* atomic H adsorbed on Al-terminated Al3Ti(110) precovered with 17.1 H per nm², surface cell area 1.4 nm²: rev-vdW-DF2 (remark: the search may have missed a lower arrangement of the layer) shortest adsorbate-to-substrate H–Al bond distance 1.78 Å
* hydrogen atom adsorbed on Al/Sc-terminated Al3Sc (111) at a CH3 precoverage of 8.6 per nm², surface cell area 1.16 nm²: rev-vdW-DF2 shortest adsorbate-to-substrate H–Al bond distance 1.72 Å, shortest adsorbate-to-substrate H–Sc bond distance 2.00 Å